| Formula | System | Functional | Remark | Average length of the stretching bonds [Å] |
|---|---|---|---|---|
| amorphous SiO$_2$ slab bearing 4.1 OH per square nanometer of surface | band of the Hf-O stretch of OH bonded to Hf (the lower in wavenumber of 2 such; one mode per cell) at the reacting site before the step O-H* + O-Hf(OH)3* → (O)2Hf(OH)2* + H2O (earlier: HfCl4 binds at O-H and loses Cl as HCl, then H2O replaces the grafted group's Cl with OH, releasing HCl (three times)), in-plane cell area of 1.5 nm² | rev-vdW-DF2 | one small patch, and a learned potential made the glass | 2.014 |